DFT results

SiCl4 adsorbed on the Si-terminated CoSi2(111) surface by rev-vdW-DF2 (remark: this method missed its lab check on binding energies) → adsorption free energy in the harmonic approximation at 200 °C and 10 Pa 0.77 eV, adsorption free energy in the harmonic approximation at 300 °C and 10 Pa 1.00 eV, adsorption free energy in the harmonic approximation at 400 °C and 10 Pa 1.23 eV